## AuLiF6 (space group R-3)
r2SCAN+SOC results
E_form: -1.67 eV/atom

## Mn-Co-In compound MnCo₂In₃ (space group No. 65)
LDA results
remark: doubtful: it includes the strain energy of another functional's geometry
E_form: 0.12 eV/atom

## BaSb₂O₆ (space group No. 123)
rev-vdW-DF2 results
remark: doubtful: it includes the strain energy of another functional's geometry
E_form: -1.84 eV/atom

## CsGeTeS₂ (space group No. 1)
r2SCAN+SOC results
E_form: -0.70 eV/atom

## Y-Pd-Ag compound Y₂PdAg (space group No. 38)
r²SCAN results
E_form: -0.63 eV/atom

## SrMgPdSnGe (space group No. 20)
r2SCAN+rVV10 results
E_form: -0.63 eV/atom

## magnesium scandium tungsten sulfide (Mg₂ScWS₆) (space group No. 146)
PBEsol results
E_form: -1.13 eV/atom

## Cs2Na3H5 (space group C2/m)
optB88-vdW results
remark: doubtful: it includes the strain energy of another functional's geometry
E_form: -0.28 eV/atom

## CdHg₂SeTe₂ (space group No. 119)
HSE06 results
E_form: -0.39 eV/atom

## LiBiF4 (space group I41/amd)
SevenNet-l3i5 (machine-learned potential) results
E_form: -2.61 eV/atom

## CoNi2Ga3 (space group P4/mmm)
HSE06 results
E_form: -0.31 eV/atom

## TiZr2MoN4 (space group P3m1)
r²SCAN results
remark: doubtful
E_form: -1.23 eV/atom

## Pb₆STe₅ (space group No. 12)
HSE06 results
remark: doubtful: it includes the strain energy of another functional's geometry
E_form: -0.46 eV/atom

## Ta4Nb3Ti (space group P4/mmm)
HSE06 results
remark: doubtful: it includes the strain energy of another functional's geometry
E_form: 0.04 eV/atom

## Fe-Al compound FeAl₂ (space group No. 69)
r²SCAN results
remark: doubtful
E_form: -0.20 eV/atom
experiment: FeAl2 (P-1): formation enthalpy -18.9 kcal/mol (298 K)

## TaNb₃AsN₃ (space group No. 25)
OFR2 results
E_form: -0.97 eV/atom

## Sc-Ir-Co compound Sc₂IrCo (space group No. 225)
LDA results
E_form: -0.75 eV/atom

## SrCu4Ag (space group F-43m)
BLYP results
E_form: -0.12 eV/atom

## lutetium zirconium sulfide (Lu₂Zr₂S₇) (space group No. 227)
SevenNet-l3i5 (machine-learned potential) results
E_form: -1.57 eV/atom

## Zr2VAl3 (space group R-3m)
LDA results
remark: doubtful: it includes the strain energy of another functional's geometry
E_form: -0.39 eV/atom

## tantalum iridium silicide (TaIrSi) (space group No. 216)
PBEsol results
E_form: -0.73 eV/atom

## K₅AuO₂Te (space group No. 123)
HSE06 results
E_form: -1.08 eV/atom

## beryllium zinc selenide (Be₂ZnSe₃) (space group No. 9)
PBEsol+D3(BJ) results
E_form: -0.71 eV/atom

## LaN2 (space group I4/mmm)
r2SCAN+D4 results
E_form: -1.06 eV/atom

## gallium vanadium oxide (GaVO₄) (space group No. 216)
HSE06 results
E_form: -2.23 eV/atom

## ordered CdS₀.₇₅Te₀.₁₂₅Se₀.₁₂₅ (space group No. 6)
r²SCAN results
E_form: -0.78 eV/atom

## cesium strontium lead chloride (Cs₂SrPbCl₆) (space group No. 225)
PET-MAD-S 1.6+D3(BJ) (machine-learned potential) results
E_form: -2.25 eV/atom

## In7P3As4 (space group R3m)
r2SCAN+rVV10 results
remark: doubtful: it includes the strain energy of another functional's geometry
E_form: -0.35 eV/atom

## Hf-In compound HfIn₂ (space group No. 123)
PET-MAD-S 1.6 (machine-learned potential) results
E_form: -0.22 eV/atom

## ZnLuGaSe2STe (space group P1)
PBEsol results
E_form: -0.84 eV/atom

## Mo-Ni-Ga compound MoNiGa (space group No. 74)
r²SCAN results
E_form: -0.25 eV/atom

## AuPSeS (space group No. 1)
rVV10 results
E_form: -0.09 eV/atom